Computed values

Compound; Symmetry; Functional; Result
Fe3WC; P4/mmm; r2SCAN; B0 235 GPa
Mo3Ti7Te16; Cm; r2SCAN; "shear modulus μ 30 GPa; E 72 GPa"